DFT results

Within ωB97X-D3(BJ), the gas-phase ligand-exchange TS for AlH(CH₃)₂ + Si₂H₆ → AlH₂(CH₃) + CH₃SiH₂SiH₃ (singlet path) is found to have a Si-C distance (forming bond) of 2.24 Å and a Si-C Mayer bond order (forming bond) of 0.56.
Within ωB97X-D3(BJ), gaseous SiMe(NH2)2 (name: diamido(methyl)silicon) is found to have a Si-C distance of 1.883 Å, a Si-N distance (center to ligand) of 1.732 Å, a smallest C-Si-N angle of 106 degrees, a largest C-Si-N angle of 114 degrees and a N-Si-N angle of 106 degrees.
Within B3LYP-D4/C-PCM, the first transition state in the aqueous cleavage of the Si-C bond of SiF3-CH3 (a cluster model of a low-k organosilicate) by water (4 further explicit waters, in pure water, associative path; at this point: Si-O forms) is found to have a Si-C distance (bond to the leaving group) of 1.840 Å, a magnitude of the imaginary frequency of 102 cm-1, a Si-O distance (forming bond) of 2.195 Å and an angle between the forming bond and the bond to the leaving group of 87 degrees.
gaseous SiEt2Cl (name: chlorodiethylsilicon) was studied in ωB97X-D3(BJ), where its Si-C distance (center to ligand) equals 1.877 Å, its Si-Cl distance equals 2.078 Å, its C-Si-C angle equals 112 degrees, its smallest C-Si-Cl angle equals 107 degrees and its largest C-Si-Cl angle equals 108 degrees.
Within B3LYP-D4/C-PCM, the second transition state in the aqueous cleavage of the Si-C bond of Si(OH)3-CH2Cl (a cluster model of a low-k film, as made or after a plasma) by F⁻ (3 further explicit waters, etchant at 1 mol/L, associative path; at this point: Si-C breaks and H transfer) is found to have a Si-C distance (bond to the leaving group) of 2.811 Å and a magnitude of the imaginary frequency of 365 cm-1.
Within B3LYP-D4/C-PCM, the second transition state in the aqueous cleavage of the Si-C bond of SiF3-CH3 (a cluster model of a low-k organosilicate) by OH⁻ with N(CH3)4⁺ (3 further explicit waters, etchant at 1 mol/L, its parts already together, associative path; at this point: Si-O forms, Si-C breaks and H transfer) is found to have a Si-C distance (bond to the leaving group) of 2.170 Å, a magnitude of the imaginary frequency of 1467 cm-1, a Si-O distance (forming bond) of 1.891 Å and an angle between the forming bond and the bond to the leaving group of 78 degrees.
Within B3LYP-D4/C-PCM, the intermediate in the aqueous cleavage of the Si-C bond of SiF3-CH3 (a cluster model of a low-k organosilicate) by acid hydrolysis with H3O⁺ (6 further explicit waters, etchant at 1 mol/L, associative path; at this point: adduct) is found to have a Si-C distance (bond to the leaving group) of 1.859 Å, a Si-O distance (new bond) of 1.685 Å and an angle between the new bond and the bond to the leaving group of 124 degrees.
Within B3LYP-D4/C-PCM, the third transition state in the aqueous cleavage of the Si-C bond of Si(OSiH3)3-CH3 (a cluster model of a low-k organosilicate) by NH2O⁻ (3 further explicit waters, etchant at 1 mol/L, associative path; at this point: Si-C breaks and H transfer) is found to have a Si-C distance (bond to the leaving group) of 2.446 Å and a magnitude of the imaginary frequency of 812 cm-1.
Within ωB97X-D3(BJ), the gas-phase ligand-exchange TS for SiCl(CH₃)₃ + Si₂H₆ → SiHCl(CH₃)₂ + CH₃SiH₂SiH₃ (singlet path) is found to have a Si-C distance (forming bond) of 2.08 Å and a Si-C Mayer bond order (forming bond) of 0.63.
Within ωB97X-D3(BJ), gaseous Si(CH2Ph)Cl3⁻ (doublet, anion of: (benzyl)trichlorosilane) is found to have a Si-C distance (center to ligand) of 1.906 Å, a shortest Si-Cl distance (center to ligand) of 2.122 Å, a longest Si-Cl distance (center to ligand) of 2.276 Å, a smallest C-Si-Cl angle of 96 degrees, a largest C-Si-Cl angle of 102 degrees and a smallest Cl-Si-Cl angle of 98 degrees.
Within ωB97X-D3(BJ), gaseous SiMe2(OiPr)⁺ (singlet, cation of: isopropoxodimethylsilicon) is found to have a Si-C distance (center to ligand) of 1.823 Å, a Si-O distance of 1.570 Å, a C-Si-C angle of 123 degrees, a smallest C-Si-O angle of 116 degrees and a largest C-Si-O angle of 121 degrees.
the second intermediate in the aqueous cleavage of the Si-C bond of Si(OH)F2-CH3 (a cluster model of a low-k organosilicate) by HF2⁻ (3 further explicit waters, etchant at 1 mol/L, associative path; at this point: adduct) was studied in B3LYP-D4/C-PCM, where its Si-C distance (bond to the leaving group) equals 1.916 Å.
the second intermediate in the aqueous cleavage of the Si-C bond of SiF3-CH2SiH3 (a cluster model of SiC or SiCO) by HF2⁻ (3 further explicit waters, etchant at 1 mol/L, associative path; at this point: adduct) was studied in B3LYP-D4/C-PCM, where its Si-C distance (bond to the leaving group) equals 1.924 Å.
the first transition state in the aqueous cleavage of the Si-C bond of SiF3-CH3 (a cluster model of a low-k organosilicate) by F⁻ with NH4⁺ (3 further explicit waters, etchant at 1 mol/L, its parts already together, associative path; at this point: Si-F forms) was studied in B3LYP-D4/C-PCM, where its Si-C distance (bond to the leaving group) equals 1.819 Å, its magnitude of the imaginary frequency equals 32 cm-1, its Si-F distance (forming bond) equals 2.826 Å and its angle between the forming bond and the bond to the leaving group equals 80 degrees.
Within ωB97X-D3(BJ), gaseous SiMe3(NMe2) (name: (dimethylamino)trimethylsilane (DMATMS)) is found to have a Si-C distance (center to ligand) of 1.872 Å, a Si-N distance of 1.737 Å, a smallest C-Si-C angle of 109 degrees, a largest C-Si-C angle of 110 degrees, a smallest C-Si-N angle of 109 degrees and a largest C-Si-N angle of 112 degrees.
Within B3LYP-D4/C-PCM, the third transition state in the aqueous cleavage of the Si-C bond of SiF3-CH3 (a cluster model of a low-k organosilicate) by HF2⁻ (3 further explicit waters, etchant at 1 mol/L, associative path; at this point: Si-C breaks and 2 H transfers) is found to have a Si-C distance (bond to the leaving group) of 2.199 Å and a magnitude of the imaginary frequency of 1287 cm-1.
gaseous SiMe3(CH2SiMe3) was studied in PBE0-D3(BJ), where its Si-C distance (centre to ligand) equals 1.877 Å, its intrinsic atomic orbital charge on the central Si equals 1.19 e and its Bader charge on the central Si equals 2.85 e.
the second intermediate in the aqueous cleavage of the Si-C bond of SiF3-CH3 (a cluster model of a low-k organosilicate) by HF (6 further explicit waters, etchant at 1 mol/L, associative path; at this point: adduct) was studied in B3LYP-D4/C-PCM, where its Si-C distance (bond to the leaving group) equals 1.887 Å, its Si-O distance (new bond) equals 2.068 Å and its angle between the new bond and the bond to the leaving group equals 178 degrees.
Within PBE0-D3(BJ), gaseous Si(tBu)(OMe)3 is found to have a Si-C distance (centre to ligand) of 1.867 Å, a shortest Si-O distance (centre to ligand) of 1.631 Å, a longest Si-O distance (centre to ligand) of 1.642 Å, an intrinsic atomic orbital charge on the central Si of 1.65 e and a Bader charge on the central Si of 3.15 e.
Within PBE0-D3(BJ), gaseous Si(iBu)(NMe2)3 is found to have a Si-C distance (centre to ligand) of 1.878 Å, a Si-N distance (centre to ligand) of 1.729 Å, an intrinsic atomic orbital charge on the central Si of 1.40 e and a Bader charge on the central Si of 3.07 e.
Within PBE0-D3(BJ), gaseous Si(iPr)4 is found to have a Si-C distance (centre to ligand) of 1.904 Å, an intrinsic atomic orbital charge on the central Si of 1.06 e and a Bader charge on the central Si of 2.77 e.
Within ωB97X-D3(BJ), an intermediate of the gas-phase reaction Ru(C2H5)Cp(CO)2 + SiCl(OSiH3)3 → RuCpCl(CO)2 + Si(OSiH3)3(CH2CH3) (singlet, whose only reacting bonds are the old Ru-C and the new Si-C; second reactant: a molecular model of a chloride; surface modeled: silica) is found to have a Si-C distance (bond that the reaction forms) of 1.89 Å and a Si-C Mayer bond order (bond that the reaction forms) of 0.99.
the first transition state in the aqueous cleavage of the Si-C bond of SiF3-CH3 (a cluster model of a low-k organosilicate) by OH⁻ (2 further explicit waters, etchant at 1 mol/L, associative path; at this point: Si-O forms and H transfer) was studied in B3LYP-D4/C-PCM, where its Si-C distance (bond to the leaving group) equals 1.820 Å, its magnitude of the imaginary frequency equals 58 cm-1, its Si-O distance (forming bond) equals 2.970 Å and its angle between the forming bond and the bond to the leaving group equals 81 degrees.
TS(Al(C₂H₅)₃ + Si₂H₆ → Al(C₂H₅)₂(SiH₃) + SiH₃CH₂CH₃, gas-phase silylation) (singlet path) was studied in ωB97X-D3(BJ), where its Si-C distance (forming bond) equals 2.20 Å and its Si-C Mayer bond order (forming bond) equals 0.55.
Within ωB97X-D3(BJ), gaseous SiMe2Br2 (name: dibromodimethylsilane) is found to have a Si-C distance (center to ligand) of 1.852 Å, a Si-Br distance (center to ligand) of 2.216 Å, a Br-Si-Br angle of 108 degrees, a smallest Br-Si-C angle of 108 degrees, a largest Br-Si-C angle of 109 degrees and a C-Si-C angle of 114 degrees.
the first intermediate in the aqueous cleavage of the Si-C bond of SiF3-CH3 (a cluster model of a low-k organosilicate) by acid hydrolysis with H3O⁺ (3 further explicit waters, etchant at 1 mol/L, associative path; at this point: adduct) was studied in B3LYP-D4/C-PCM, where its Si-C distance (bond to the leaving group) equals 1.859 Å, its Si-O distance (new bond) equals 1.703 Å and its angle between the new bond and the bond to the leaving group equals 123 degrees.
the reactant complex of the gas-phase ligand exchange Si(CH3)3(N(CH3)2) + AlCl3 → SiCl(CH3)2(N(CH3)2) + Al(CH3)Cl2 (singlet) was studied in ωB97X-D3(BJ), where its Si-C distance (bond that the reaction breaks) equals 1.85 Å, its Si-C Mayer bond order (bond that the reaction breaks) equals 1.22, its Al-Cl distance (bond that the reaction breaks) equals 2.12 Å, its Al-Cl Mayer bond order (bond that the reaction breaks) equals 1.10, its Si-Cl distance (bond that the reaction forms) equals 3.66 Å and its Si-Cl Mayer bond order (bond that the reaction forms) equals 0.03.
Within ωB97X-D3(BJ), gaseous Si(iPr)Cl2⁺ (singlet, cation of: dichloro(isopropyl)silicon) is found to have a Si-C distance (center to ligand) of 1.834 Å, a Si-Cl distance (center to ligand) of 1.961 Å, a C-Si-Cl angle of 122 degrees and a Cl-Si-Cl angle of 116 degrees.
Within ωB97X-D3(BJ), the reactant complex of the gas-phase reaction Al(CH3CH(CH3)O)(CH3)2 + cyclo[CH2SiH2CH2SiH2] → Al(CH2SiH2CH2SiH2CH3)(CH3CH(CH3)O)(CH3) (singlet; second reactant: a molecular model of a carbosilane ring of two Si; surface modeled: a low-k organosilicate) is found to have a Si-C distance (bond that the reaction forms) of 3.92 Å and a Si-C Mayer bond order (bond that the reaction forms) of 0.00.
the second transition state in the aqueous cleavage of the Si-C bond of Si(OH)3-CH2SiH3 (a cluster model of SiC or SiCO) by HF2⁻ (no further explicit waters, etchant at 1 mol/L, associative path; at this point: Si-C breaks and H transfer) was studied in B3LYP-D4/C-PCM, where its Si-C distance (bond to the leaving group) equals 2.700 Å and its magnitude of the imaginary frequency equals 475 cm-1.
Within B3LYP-D4/C-PCM, the second intermediate in the aqueous cleavage of the Si-C bond of SiF3-CH2SiH3 (a cluster model of SiC or SiCO) by F⁻ (3 further explicit waters, etchant at 1 mol/L, associative path; at this point: adduct) is found to have a Si-C distance (bond to the leaving group) of 1.905 Å, a Si-O distance (new bond) of 2.038 Å and an angle between the new bond and the bond to the leaving group of 180 degrees.
Within ωB97X-D3(BJ), gaseous SiMe3(OCH2CF3) (name: trimethyl(2,2,2-trifluoroethoxy)silane) is found to have a Si-C distance (center to ligand) of 1.862 Å, a Si-O distance of 1.673 Å, a smallest C-Si-C angle of 110 degrees, a largest C-Si-C angle of 111 degrees, a smallest C-Si-O angle of 105 degrees and a largest C-Si-O angle of 110 degrees.